Calculated properties

Formula & Symmetry & Functional & Density of states within about 0.2 eV of the Fermi level [states/eV per atom] \\
\hline
InAl$_{4}$N$_{2}$As$_{3}$ & I-4m2 & WC & 0.126 \\